r2SCAN on r2SCAN+rVV10 geometries predicts that a freestanding Hf0.5Zr0.5O2 membrane with (211) faces and 5 cation layers, derived from the antipolar orthorhombic Pbca polymorph (indexing cell: 10.0 × 5.2 × 5.1 Å, cation order: alternating Hf/Zr planes, H2O coverage: 8 per 90 Å² cell on each face) (remark: not checked against measurements) has a ΔE vs. bulk m-phase (P21/c) and free H2O at 0 K of -42.6 meV per cation.